Simulation summary

crystal; space group; case; theory; remark; result
TaO(PO4); Pnma; electrons; r2SCAN + spin-orbit coupling; -; "S (300 K, doping 1e+18 cm⁻³) -638 μV/K; S (300 K, doping 1e+19 cm⁻³) -441 μV/K; S (300 K, doping 1e+20 cm⁻³) -254 μV/K; S (300 K, doping 1e+21 cm⁻³) -78 μV/K"
SnTiCa₂Si₂O₁₀; P1̄, No. 2; p-type transport; r2SCAN + spin-orbit coupling; -; "S (300 K, doping 1e+18 cm⁻³) 753 μV/K; S (300 K, doping 1e+19 cm⁻³) 554 μV/K; S (300 K, doping 1e+20 cm⁻³) 357 μV/K; S (300 K, doping 1e+21 cm⁻³) 163 μV/K"
weberite-type TaLa₃O₇; Cmcm, No. 63; p-type transport; HSE06 + spin-orbit coupling; -; "S (300 K, doping 1e+18 cm⁻³) 637 μV/K; S (300 K, doping 1e+19 cm⁻³) 439 μV/K; S (300 K, doping 1e+20 cm⁻³) 243 μV/K; S (300 K, doping 1e+21 cm⁻³) 79 μV/K"
Ba₅Ta₂O₁₁; C2/c, No. 15; p-type transport; r2SCAN + spin-orbit coupling; -; "S (300 K, doping 1e+18 cm⁻³) 660 μV/K; S (300 K, doping 1e+19 cm⁻³) 462 μV/K; S (300 K, doping 1e+20 cm⁻³) 263 μV/K; S (300 K, doping 1e+21 cm⁻³) 73 μV/K"
CaRu2As2; I4/mmm; holes; HSE06 + spin-orbit coupling; -; "S (300 K, doping 1e+18 cm⁻³) -1 μV/K; S (300 K, doping 1e+19 cm⁻³) -1 μV/K; S (300 K, doping 1e+20 cm⁻³) -1 μV/K; S (300 K, doping 1e+21 cm⁻³) -1 μV/K"
K₂C₂O₄·H₂O; C2/c, No. 15; n-type carriers; r2SCAN + spin-orbit coupling; The electrons are so heavy that they may hop rather than move in bands, which the calculation assumes; "S (300 K, doping 1e+18 cm⁻³) -743 μV/K; S (300 K, doping 1e+19 cm⁻³) -545 μV/K; S (300 K, doping 1e+20 cm⁻³) -346 μV/K; S (300 K, doping 1e+21 cm⁻³) -145 μV/K"
ordered Cd₀.₂Zn₀.₈Se; R3m, No. 160; n-type carriers; HSE06 + spin-orbit coupling; -; "S (300 K, doping 1e+18 cm⁻³) -236 μV/K; S (300 K, doping 1e+19 cm⁻³) -83 μV/K; S (300 K, doping 1e+20 cm⁻³) -23 μV/K"
BiLaSrBaO₆; P1̄, No. 2; n-type carriers; HSE06 + spin-orbit coupling; -; "S (300 K, doping 1e+18 cm⁻³) -449 μV/K; S (300 K, doping 1e+19 cm⁻³) -260 μV/K; S (300 K, doping 1e+20 cm⁻³) -116 μV/K; S (300 K, doping 1e+21 cm⁻³) -38 μV/K"
NaZnSO₄F; C2/c, No. 15; n-type carriers; HSE06 + spin-orbit coupling; -; "S (300 K, doping 1e+18 cm⁻³) -406 μV/K; S (300 K, doping 1e+19 cm⁻³) -215 μV/K; S (300 K, doping 1e+20 cm⁻³) -69 μV/K"
HgCd2Se2S; Cmc21; holes; HSE06 + spin-orbit coupling; -; "S (300 K, doping 1e+18 cm⁻³) 502 μV/K; S (300 K, doping 1e+19 cm⁻³) 309 μV/K; S (300 K, doping 1e+20 cm⁻³) 138 μV/K; S (300 K, doping 1e+21 cm⁻³) 50 μV/K"
CdAg₂O₄; I4₁/a, No. 88; n-type carriers; r2SCAN + spin-orbit coupling; The undoped crystal's own electrons and holes change the coefficient by 10 μV/K or more up to 10¹⁹ per cm³ at 900 K, and the second set's often at heavier doping and lower temperature too. Those values hang on the gap, and on giving electrons and holes the same relaxation time. r2SCAN usually makes a gap too narrow. HSE06 gives these bands a gap of 2.15 eV; "S (300 K, doping 1e+18 cm⁻³) -617 μV/K; S (300 K, doping 1e+19 cm⁻³) -419 μV/K; S (300 K, doping 1e+20 cm⁻³) -224 μV/K; S (300 K, doping 1e+21 cm⁻³) -67 μV/K"
Au₂HgF₈; P4/mcc, No. 124; p-type transport; r2SCAN + spin-orbit coupling; -; "S (300 K, doping 1e+18 cm⁻³) 715 μV/K; S (300 K, doping 1e+19 cm⁻³) 517 μV/K; S (300 K, doping 1e+20 cm⁻³) 322 μV/K; S (300 K, doping 1e+21 cm⁻³) 153 μV/K"